First-principles data

adsorbed CoI2 on Si-terminated CoSi2(111)
functional: detailed balance with unit sticking on r2SCAN+rVV10//rev-vdW-DF2
remark: the same calculation in rev-vdW-DF2 missed its lab check on binding energies
log10 of the desorption rate constant in s⁻¹ (200 °C): -18.8
log10 of the desorption rate constant in s⁻¹ (300 °C): -12.5
log10 of the desorption rate constant in s⁻¹ (400 °C): -8.1

aqueous [Ce(NO3)(H2O)8]²⁺, capped square antiprismatic, doublet, ligand bound by 1 O; ligand, in any protonation state: nitrate
functional: B3LYP-D4/C-PCM with no outer waters
O-H bond length of the most positive H: 0.970 Å
zero-point energy: 545.2 kJ/mol
coordination number of Ce: 9

Si(100)-(2×1), with one Cl on each dimer atom, Al atom (in CH3AlCl; bonded to C and Cl, and to Cl of the surface) of reacted AlMe2Cl (split into CH3AlCl2 (with Cl from the slab, with no bond to the surface) and CH3 (on Si)), coverage 0.85 per nm²
functional: r2SCAN+rVV10
remark: other products may be lower
bond length Al-C: 1.93 Å
bond length Al-Cl: 2.09 Å
bond length Al-Cl (to the surface): 2.10 Å
height above the adsorbate-free surface's top heavy atom: 2.7 Å

OH-terminated amorphous SiO2 (4.1 OH nm⁻²), reaction Mo(CO)6 → Mo(CO)5* + CO, surface cell area 1.45 nm²
functional: r2SCAN+rVV10
remark: one patch of a glass that a learned potential made; the slab has a lower form
length of the new Mo-O bond in the product: 2.44 Å